Q: What does DFT (r2SCAN) give for Ca2LaNbO6 (P21/c) (-1% uniaxial strain along [001])?
A: The me* is 1.17 m0.

Q: What does hybrid DFT (HSE06) give for Sn4PdNiOs2Ta4 (I-4) (+3% (001) biaxial strain) (remark: doubtful)?
A: The me* is 0.75 m0.

Q: What does DFT (LDA) give for InAl2P3 (C2/m) (at 0.5 GPa) (remark: doubtful)?
A: The me* is 0.23 m0.

Q: What does DFT-PBEsol give for orthorhombic tantalum(V) nitride ([001] axis strained uniaxially by -1.5%)?
A: The me* is 0.40 m0.

Q: What does DFT (r2SCAN) give for MoRb2OCl5 (I4mm) (remark: doubtful)?
A: The me* is 2.04 m0.

Q: What does r2SCAN+D3(BJ) give for C3H12GaN (R3m) (P = 4 GPa) (remark: doubtful)?
A: The me* is 1.66 m0.

Q: What does r2SCAN+rVV10 give for C3H6O (P2_1/c) (P = 3 GPa)?
A: The me* is 2.67 m0.

Task: estimate the DFT (LDA) result for CaSbAsO6 (P-31m) (in the SrSbAsO6 lattice).
Answer: me* 0.44 m0